DFT results

the reaction CH3C(O)NCH* + O* → CH3C(O)NC* + OH* on Ru(10-15) | harmonic transition-state theory on RPBE//rev-vdW-DF2 | log10 k_fwd (s⁻¹ per site, unit coverages) at 200 °C: -2.6 | log10 k_fwd (s⁻¹ per site, unit coverages) at 300 °C: 0.1 | log10 k_fwd (s⁻¹ per site, unit coverages) at 400 °C: 2.1 | 300 °C reverse rate constant per site at unit coverages, log10(k/s⁻¹): -0.1
AlH(CH3)2* → Al(CH3)2* + H* on the Al-terminated Al3Ti(110) surface | harmonic transition-state theory on optB88-vdW//rev-vdW-DF2 (remark: the same calculation in rev-vdW-DF2 missed its lab check on barriers) | log₁₀ of the forward rate constant kf (s⁻¹) at 200 °C: 10.0 | log₁₀ of the forward rate constant kf (s⁻¹) at 300 °C: 10.6 | log₁₀ of the forward rate constant kf (s⁻¹) at 400 °C: 11.1 | 300 °C reverse rate constant per site at unit coverages, log10(k/s⁻¹): 10.1 | log10 of the reaction probability per incident gas molecule at 300 °C: 0.0
the reaction BHCl* → BCl* + H* on Mo(321) | harmonic transition-state theory on optB88-vdW//rev-vdW-DF2 (remark: the same calculation in rev-vdW-DF2 missed its lab check on barriers) | log₁₀ of the forward rate constant kf (s⁻¹) at 200 °C: 10.1 | log₁₀ of the forward rate constant kf (s⁻¹) at 300 °C: 10.6 | log₁₀ of the forward rate constant kf (s⁻¹) at 400 °C: 11.0 | 300 °C reverse rate constant per site at unit coverages, log10(k/s⁻¹): 5.2
SiCl2I2(a) → SiClI2(a) + Cl(a) on the Si-terminated (112) face of the tetragonal polymorph of MoSi2 | harmonic transition-state theory on rev-vdW-DF2 (remark: this method missed its lab check on barriers; an adsorbate has partly split; the path may rise further; the barrier may be far too high, as the path may not begin at the reactant's lowest pose; only an estimate, as no saddle converged) | log₁₀ of the forward rate constant kf (s⁻¹) at 200 °C: 8.2 | log₁₀ of the forward rate constant kf (s⁻¹) at 300 °C: 9.0 | log₁₀ of the forward rate constant kf (s⁻¹) at 400 °C: 9.6